Calculated properties

When the recoil ejection of O from the surface of adsorbate-free MgO(100) (kick 25° from the outward normal at a random open azimuth to the O atom, which has 5 O-Mg bonds to the surface and is outermost, 1.41 nm² cell at 0 K) is calculated with r²SCAN molecular dynamics (remark: not checked against measurements), the threshold recoil energy is 12.5 eV and the ratio of the threshold recoil energy to the frozen-atom removal energy is 1.32.